compound, space group, functional, result
tetragonal In2Pd4Ba, "I4/mcm, #140", DFT-r2SCAN, magnitude of the Pd quadrupole coupling constant 121 MHz; highest NQR transition frequency for Pd 34.5 MHz; V_zz at the In nucleus 11.2 ×10²¹ V/m²; EFG asymmetry parameter η at the In site 0.25; magnitude of the In quadrupole coupling constant 209 MHz; highest NQR transition frequency for In 34.7 MHz
hexagonal GaCrMoC, "P-6m2, #187", DFT-r2SCAN, DOS at E_F 0.37 per eV per atom
monoclinic Ga2MnBr6Cl2, "C2/m, #12", r2SCAN+U+rVV10, electron DOS effective mass 0.56 m_0; conduction band effective density of states N_c at 300 K 1.1e+19 cm^-3; energy of the next same-spin conduction band above the lowest conduction band 0.43 eV; hole effective mass m_p* 4.1 m_0; valence-band density-of-states effective mass 5.0 m_0; VB effective density of states at 300 K 2.8e+20 cm^-3
K2TlInI4, P2/m, r2SCAN+SOC, VB spin splitting 0.00 meV; α (VB spin splitting) 0.00 eV Å; conduction band spin-splitting energy 0.00 meV; SOC-induced spin-splitting parameter α (conduction band) 0.00 eV Å
tetragonal Co4MgSi6, "I-42m, #121", DFT-r2SCAN, magnitude of the Co quadrupole coupling constant 31.0 MHz; highest NQR transition frequency for Co 6.52 MHz
rhombohedral AlInZn3Se6, "R3, #146", DFT-HSE06, "calculated smallest direct band-gap energy E_g,dir 2.35 eV; calculated energy gap including spin-orbit interaction 2.27 eV"
monoclinic GaCd2AgSe4, "Cm, #8", r2SCAN+rVV10, "hole effective mass along b 0.19 m_0; c-axis hole mass m_h,c 1.8 m_0; effective hole mass m_h along the reciprocal axis a* 10 m_0"
orthorhombic MgBa2S3, "Pnma, #62", r2SCAN+rVV10, valence-band separation E_v1 − E_v2 0.00 eV